Calculated properties

We ran SG4 on a (100) film of ThPd₂Ge₂ (about 8 Å thick, with tin in place of the outermost germanium) and found that its electronic density of states near the Fermi level (within about 0.2 eV) is 0.630 states/eV per atom.

When monoclinic ordered Zn₀.₆Hg₀.₄Se₀.₄Te₀.₆ [Cm] is calculated with OFR2 (remark: doubtful: it includes the strain energy of another functional's geometry), the E_f is -0.40 eV/atom.